Calculated properties

When Co2In3 in P-3m1 is calculated with PET-OMat-S (machine-learned potential), the formation energy per atom is 0.1 eV per atom.

We ran DFT-HSE06 on tetragonal Tl₅Sn₃ in P4/mmm (remark: doubtful: it relaxed to a cell whose proportions differ from the given one's by over 8%) and found that its formation energy per atom is 0.1 eV per atom.

We ran optB88-vdW on Fe8Al in I4/mmm (remark: doubtful: it includes the strain energy of another functional's geometry) and found that its formation energy per atom is -0.1 eV per atom.

When rhombohedral KRhS₂ in R3m is calculated with DFT-r2SCAN, the formation energy per atom is -1.0 eV per atom.

We ran SevenNet-l3i5 (machine-learned potential) on Au4Cu3 in Immm and found that its formation energy per atom is 0.0 eV per atom.

We ran SevenNet-l3i5 (machine-learned potential) on orthorhombic MnFeGa in Pnma and found that its formation energy per atom is -0.1 eV per atom.

We ran DFT-r2SCAN on rhombohedral CdGe₃Se₂Te₂ in R3m and found that its formation energy per atom is -0.2 eV per atom.

We ran DFT-PBEsol on Sr2Ca2SbBiSe in I4mm and found that its formation energy per atom is -1.2 eV per atom.

We ran BEEF-vdW on trigonal In₂Al₄PSb₅ in P3m1 and found that its formation energy per atom is -0.1 eV per atom.

We ran MACE-MPA-0 (machine-learned potential) on Ba2IrPtO6 in Fm-3m and found that its formation energy per atom is -1.5 eV per atom.

We ran MACE-MPA-0 (machine-learned potential) on rhombohedral Cd₃MnS₂Se₂ in R3̄m and found that its formation energy per atom is -0.5 eV per atom.

When orthorhombic Mn₅Co in Pmmm is calculated with SevenNet-l3i5 (machine-learned potential), the formation energy per atom is 0.1 eV per atom.

When Ca2ScPd4Ge3 in P-4m2 is calculated with DFT-HSE06, the formation energy per atom is -0.9 eV per atom.

We ran PET-OMat-S (machine-learned potential) on tetragonal Fe₄CoMn₃ in P4/mmm and found that its formation energy per atom is 0.0 eV per atom.

We ran DFT-HSE06 on rhombohedral Ba₃Bi₂ in R3̄c (remark: doubtful: it includes the strain energy of another functional's geometry) and found that its formation energy per atom is -1.0 eV per atom.

We ran DFT (LDA) on tetragonal MgCdZnSnS₄ in I4̄ (remark: doubtful: it includes the strain energy of another functional's geometry) and found that its formation energy per atom is -0.8 eV per atom.

We ran DFT (LDA) on Na2MgH4 in I4/mmm and found that its formation energy per atom is -0.3 eV per atom.

When orthorhombic Cs₃KRb₂Te₆ in Imm2 is calculated with DFT-r2SCAN (remark: doubtful: it includes the strain energy of another functional's geometry), the formation energy per atom is -1.0 eV per atom.

We ran DFT (LDA) on trigonal NbPt₄S₄Se₆ in P3m1 (remark: doubtful: it includes the strain energy of another functional's geometry) and found that its formation energy per atom is -0.6 eV per atom.

We ran SOGGA on Ti2NbS3Te3 in P3m1 (remark: doubtful: it includes the strain energy of another functional's geometry) and found that its formation energy per atom is -0.9 eV per atom.

We ran PET-OMat-S+D3(BJ) (machine-learned potential) on Cd5SnS5Se in Cm and found that its formation energy per atom is -0.6 eV per atom.

When Sc4La4Sb3As in Amm2 is calculated with DFT-HSE06 (remark: doubtful: it includes the strain energy of another functional's geometry), the formation energy per atom is -0.8 eV per atom.

When hexagonal HfCo₆Ge₆ in P6/mmm is calculated with DFT-PBEsol, the formation energy per atom is -0.4 eV per atom.

We ran DFT-PBEsol on SnGe2SeTe2 in I4/mmm and found that its formation energy per atom is -0.2 eV per atom.